At the DFT-PBEsol level, HfSiC<sub>2</sub> (Cm, #8) shows a minimum first-shell distance around Si of 1.845 Å and a longest center-to-vertex distance in the Si coordination polyhedron of 1.989 Å.
According to DFT-PBE, the nickel platinum silicide Ni<sub>3</sub>PtSi<sub>4</sub> (Pm, #6) has a minimum first-shell distance around Si of 2.261 Å and a longest center-to-vertex distance in the Si coordination polyhedron of 2.783 Å.
According to DFT-PBE, SnSi2O6 (C2) has a minimum first-shell distance around Si of 1.630 Å and a longest center-to-vertex distance in the Si coordination polyhedron of 1.642 Å.
According to DFT-PBEsol, GeSiO<sub>4</sub> (P2<sub>1</sub>/c, #14) has a minimum first-shell distance around Si of 1.761 Å and a longest center-to-vertex distance in the Si coordination polyhedron of 1.841 Å.
At the DFT (r2SCAN) level, SiSn (Cm, #8) shows a minimum first-shell distance around Si of 2.352 Å and a longest center-to-vertex distance in the Si coordination polyhedron of 2.611 Å.
At the DFT-PBE level, GeSi4C5 (Cm) shows a minimum first-shell distance around Si of 1.885 Å and a longest center-to-vertex distance in the Si coordination polyhedron of 1.908 Å.
According to DFT-PBE, GeSiN<sub>2</sub>O (Cc, #9) has a minimum first-shell distance around Si of 1.647 Å and a longest center-to-vertex distance in the Si coordination polyhedron of 1.749 Å.
According to DFT-PBE, ZnSiO<sub>3</sub> (C2/m, #12) has a minimum first-shell distance around Si of 1.665 Å and a longest center-to-vertex distance in the Si coordination polyhedron of 1.970 Å.
According to DFT-PBE, Co<sub>3</sub>NiSiGe (Pm, #6) has a minimum first-shell distance around Si of 2.309 Å and a longest center-to-vertex distance in the Si coordination polyhedron of 2.696 Å.
According to rev-vdW-DF2, WGeSiO<sub>6</sub> (P2, #3) has a minimum first-shell distance around Si of 1.594 Å and a longest center-to-vertex distance in the Si coordination polyhedron of 1.679 Å.
At the DFT (r2SCAN) level, W<sub>3</sub>MoGe<sub>2</sub>Si<sub>6</sub> (C2/m, #12) shows a minimum first-shell distance around Si of 2.593 Å and a longest center-to-vertex distance in the Si coordination polyhedron of 2.677 Å.
According to DFT-PBE, Ge<sub>3</sub>Si<sub>3</sub>N<sub>8</sub> (Cc, #9) has a minimum first-shell distance around Si of 1.729 Å and a longest center-to-vertex distance in the Si coordination polyhedron of 1.777 Å.
At the DFT-PBE level, the iridium palladium nickel silicide Ir<sub>2</sub>PdNiSi<sub>4</sub> (Pm, #6) shows a minimum first-shell distance around Si of 2.371 Å and a longest center-to-vertex distance in the Si coordination polyhedron of 2.829 Å.
According to DFT-PBE, IrCoGeSi (P2<sub>1</sub>, #4) has a minimum first-shell distance around Si of 2.406 Å and a longest center-to-vertex distance in the Si coordination polyhedron of 3.084 Å.
According to DFT (r2SCAN), Ti<sub>4</sub>Si<sub>3</sub>Ge (P2/m, #10) has a minimum first-shell distance around Si of 2.592 Å and a longest center-to-vertex distance in the Si coordination polyhedron of 2.998 Å.
At the DFT-PBE level, Ni<sub>4</sub>Si<sub>3</sub>Ge (Pm, #6) shows a minimum first-shell distance around Si of 2.282 Å and a longest center-to-vertex distance in the Si coordination polyhedron of 2.744 Å.